crystal, space group, system, method, remark, V/N [A^3/atom]
MgSc3Co2, P4/mmm, -, DFT-PBEsol, -, 17
zinc-blende GaBi, F-43m, -, AM05, -, 32
CsMgAgTe2, I-4m2, -, DFT (r2SCAN), -, 34
RaNaSF, P4/nmm, -, DFT-PBEsol, -, 23
MnFe7N2, I4/mmm, -, DFT-PBEsol, doubtful, 10
Mg2TiSn, P4/mmm, -, MACE-MPA-0 (machine-learned potential), -, 20
Li3In, Fm-3m, at 3 GPa, r2SCAN+D3(BJ), -, 16
Sb2O2Te, I4/mmm, -, r2SCAN+D3(BJ)-ATM, -, 18
Ti2CuIn, P4/mmm, -, DFT-PBEsol, -, 16
NbSiSb, P4/nmm, -, DFT-PBEsol, -, 18
Ti2PdNiZn2In2, P-4m2, -, MS-PBEl, -, 16
BaNbNO2, P4mm, -, DFT (LDA), -, 14
Sr3Sc2O7, I4/mmm, -, DFT (r2SCAN), -, 14
Sn4Te4SeS, P2/m, -, rVV10, -, 31
B2 iron monosilicide, -, under biaxial strain of +1% in the (111) plane, rev-vdW-DF2, -, 11
Cd3ZnSe2Te2, Amm2, -, DFT (LDA), -, 29